DFT results

BaB2S6 (space group Cmce) / r2SCAN / m$_e$* 1.50 m_e
VPO$_4$ (space group Pnma, orthorhombic) / r2SCAN+U / shear modulus G 55.0 GPa / Young's modulus of elasticity 129 GPa / Poisson's ratio (μ) 0.17 / ρ$_{calc}$ 3.46 g/cm³ / bulk modulus of elasticity 64.4 GPa / universal anisotropic index 0.36